Simulation summary

SevenNet-0 (machine-learned potential) predicts that ordered AgInSe0.5S0.5Te (C2) has a shear modulus (Hill average) of 9.11 GPa, a Young's modulus (Hill average) of 25.30 GPa, a highest zone-centre vibration of the computed cell of 248.3 cm⁻¹, an energy of mixing from AgInSeTe and AgInSTe in the I212121 structure of -0.454 meV/atom, a Poisson's ratio (Hill average) of 0.388 and a longitudinal speed of sound in a polycrystal of 3.033 km/s.

DFT (PBEsol) gives Cu<sub>3</sub>WAs<sub>2</sub> (P-4m2) a bulk modulus of 149 GPa.

r2SCAN meta-GGA gives Mg<sub>3</sub>Cd<sub>2</sub>ZnTe<sub>6</sub> (P-4m2) a calculated band gap of 2.0 eV.

optB86b-vdW predicts that Ba<sub>4</sub>Te<sub>3</sub>O (Pm-3m) has a volume of 39 Å³ per atom.